First-principles data

crystal; space group; system; method; remark; net magnetic moment μ [Bohr magnetons per atom]; expt.
La2MnCoSi2; P-4m2, No. 115; -; DFT-LDA; -; 0.00; -
NiP2SnSe6; C2, No. 5; -; DFT-LDA; -; 0.16; -
Nb3Mn8Al; P3m1; -2% biaxial strain in the (0001) plane; DFT (PBE); -; 0.07; -
CrFeAs2; P-3m1, No. 164; +1.5% biaxial strain in the (0001) plane; WC; -; 0.62; -
CaCu3Ti4O12; Im-3, No. 204; +1.5% biaxial strain in the (001) plane, other dimensions held; DFT (PBE); -; 0.15; -
YMn3Nb3Ge6; P6mm; -1.6% biaxial strain in the (0001) plane; optB86b-vdW; -; 0.44; -
Co3In2Te2; R-3m, No. 166; spins ferromagnetic; DFT (PBEsol); -; 0.31; -
CdMnBi2; P4/nmm, No. 129; -; PW91; not the ground state; 0.85; -
RhRuZn2; Fm-3m, No. 225; -; DFT (PBEsol); -; 0.21; -
BaSrV2O6; P-6m2; -; optB88-vdW; -; 0.06; -
MnTe; Cmcm, No. 63; -1.2% uniaxial strain along [010]; DFT (PBEsol); -; 0.00; -
CrMnTe2; R3m, No. 160; -; SCAN; -; 2.25; -
tau-MnAl; -; -; DFT (PBEsol); -; 1.16; -
hcp Co; P63/mmc, No. 194; -; DFT-LDA; -; 1.50; saturation moment per atom = 1.72 μB (from saturation magnetisation)
FePt2Ni; P4/mmm, No. 123; +2% biaxial strain in the (110) plane; r2SCAN meta-GGA; -; 1.28; -
MgFe2Al2O6; Pnnm; -; r2SCAN meta-GGA; -; 0.00; -